Simulation summary

| Formula | Space group | Theory | Electron effective mass [m_e] |
|---|---|---|---|
| orthorhombic CsPbCrF6 | Imma | r²SCAN+U | 2.30 |
| rhombohedral BiI3 | - | r²SCAN+rVV10 | 0.83 |
| orthorhombic Rb3RuH7 | Fmm2 | DFT-r2SCAN | 0.87 |
| monoclinic Ag6CuF8 | C2/m | DFT-r2SCAN | 0.48 |
| monoclinic KCu2(SO4)2(OH)·H2O | Cm | DFT-r2SCAN | 36.00 |
| monoclinic CaTiW(PO4)3 | Cc | r²SCAN+U | 11.00 |
| monoclinic Cu2HgSiTeS3 | Cm | DFT-r2SCAN | 0.20 |
| orthorhombic CsKPdTe2 | Imm2 | r²SCAN+rVV10 | 0.59 |